According to LAK on r2SCAN geometries, an O atom (bonded to 1 In and 3 Zn; 3.48 Å from the defect) at an O vacancy (charge 0; the missing O was bonded to 1 In and 2 Zn; nearest metals Zn at 1.4 Å, In at 1.7 Å, Zn at 1.8 Å, In at 3.2 Å and Zn at 3.5 Å) in amorphous InGaZnO<sub>4</sub> generated with a cooling rate of 270 K/ps (remark: such values missed their lab check; a learned potential made the glass; the structure isn't a minimum in HSE06) has a C_Q (e²qQ/h) of ¹⁷O of 3.04 MHz.
According to ωB97M-V//ωB97X-D3(BJ), gaseous ScCl3(SMe2) (name: trichloro(dimethyl sulfide)scandium) has a Sc 3d character of the excess-electron orbital in the relaxed anion of 60 %, a Sc 4s character of the excess-electron orbital in the relaxed anion of 11 %, a proportion of the additional electron's orbital in the relaxed negative ion not described by the free atoms' occupied shells of 21 % and a r<sub>rms</sub> of the extra electron's orbital in the relaxed anion of 1.6 Å.
At the rev-vdW-DF2 level, CH<sub>3</sub>C(CH<sub>3</sub>)O on Co(0001) shows a change in zero-point energy upon adsorption of 0.02 eV, a net QTAIM charge on the adsorbate of -0.53 e, a work function change upon adsorption at one adsorbate per 0.85 nm² of -0.87 eV and a highest harmonic wavenumber of the adsorbate of 3018 cm-1.
According to r2SCAN+rVV10, the band of the rock of CH3 bonded to N (the higher in wavenumber of 2 such; 3 modes per cell) at the reacting site after the step O-H* + Hf(NEtMe)4 → O-Hf(NEtMe)3* + HNEtMe on Ge(100)-(2×1), with one OH and one H on each dimer, and every OH on the same side of the row (1.3 nm² cell) (remark: the product may have lower forms) has a contrib. of named motion to band of 34 %.
At the r²SCAN level, a Zn atom (bonded to 4 O; 2.92 Å from the defect) at interstitial H (charge -1; as a hydroxyl; nearest metals Ga at 2.3 Å, Zn at 2.6 Å, Ga at 2.7 Å, Zn at 2.9 Å and Zn at 3.3 Å) in amorphous In-Ga-Zn oxide (In:Ga:Zn = 1:3:2) (remark: such values missed their lab check; a learned potential made the glass; metals trap two of the electrons, and in HSE06 such forms are almost never as stable as charge +1) shows a nuclear quadrupole coupling constant C_Q of ⁶⁷Zn of 16.3 MHz and a quadrupolar asymmetry parameter η<sub>Q</sub> of 0.38.
According to transition-state theory on r2SCAN+rVV10, the reaction Hf(NMe2)4 → Hf(NMe2)3* + NMe2* (Hf(NMe2)4 = tetrakis(dimethylamido)hafnium) at a full inhibitor layer of iodoethane (bound by EtI → C2H4* + I* + ½ H2; 2.7 per nm²), less one molecule per cell, on clean (110) facet of W (1.48 nm² cell, gas at 10 Pa) (remark: not checked against measurements; from a constrained structure, not a true saddle; the inhibitors move aside, over an unknown barrier; the product can fall back, so it assumes a further step that takes 1 s; the reference layer relaxed to a lower form; with estimated vibrations) has a log10 of the net rate per site in s⁻¹ at 150 °C, ignoring competing reactions of -11.6, a log10 of the net rate per site in s⁻¹ at 250 °C, ignoring competing reactions of -13.1 and a log10 of the net rate per site in s⁻¹ at 350 °C, ignoring competing reactions of -14.2.
According to RPBE on rescaled rev-vdW-DF2 geometries, one gallium atom incorporated on the aluminum sublattice of RuAl at 2.1 Å below the Al/Ru-terminated (110) face (remark: the same calculation in rev-vdW-DF2 missed its lab check on pure metals) has an energy change on replacing one aluminum atom with gallium drawn from gaseous GaH<sub>3</sub> less 3/2 H<sub>2</sub>, the removed atom going to solid aluminum of -0.40 eV and an impurity segregation energy, E(this site) − E(same site type 4.2 Å deep) of 0.02 eV.
According to RPBE//rev-vdW-DF2, surface-bound PH on aluminum-terminated θ-CuAl<sub>2</sub>(001) (remark: the same calculation in rev-vdW-DF2 missed its lab check) has a formation energy referenced to gas-phase PH<sub>3</sub> and H<sub>2</sub> of -0.92 eV.
At the RPBE//rev-vdW-DF2 level, Cl atom transfer from adsorbed SiBr<sub>2</sub>Cl<sub>2</sub> to the Si-terminated Mo<sub>5</sub>Si<sub>3</sub>(110) surface, leaving SiBr<sub>2</sub>Cl* shows an E<sub>TS</sub> − E(gas-phase reactant) of 1.02 eV.
At the HSE level, O_i in a-In-Ga-O (In:Ga = 1:5) (at a site where it rests at charge 0 as a peroxide ion, with O bonded to Ga at 1.91 Å, Ga at 2.04 Å, and O bonded to Ga at 2.08 Å, Ga at 2.21 Å, Fermi level at the conduction band minimum, against ½O2) (remark: a learned potential made the glass; not checked against measurements, and a related check on crystals missed; a single hole may be bound too weakly; one site in one model; includes a lasting rearrangement of the glass) shows a formation energy in charge state -1 of -0.17 eV.
At the r²SCAN level, an O atom (bonded to 1 Ga and 3 Zn; 3.92 Å from the defect) at interstitial H (charge +1; as a hydroxyl; nearest metals Ga at 2.4 Å, Zn at 2.4 Å, Ga at 2.6 Å, In at 2.9 Å and Ga at 3.1 Å) in amorphous In-Ga-Zn oxide (In:Ga:Zn = 1:3:6) (remark: such values missed their lab check; a learned potential made the glass) shows a C_Q (e²qQ/h) of ¹⁷O of 2.93 MHz and a quadrupolar asymmetry parameter η<sub>Q</sub> of 0.85.
According to LAK on r2SCAN geometries, Si (Fd-3m) with Al on 0.781% of the Si sites (3.9×10²⁰ cm⁻³) (periodic array of neutral dopants, at the undoped r2SCAN lattice, no spin-orbit coupling) (remark: not checked against measurements) has a Fermi-surface band velocity as a fraction of the undoped band's, corrected for folding by the dopant superlattice of 0.94, an unfolded-band spectral weight at k<sub>F</sub> of 86 %, a site-projected band weight on Al (Fermi surface) of 3.4 % and a contribution of the replaced host atom to the band at the Fermi surface before doping of 0.8 %.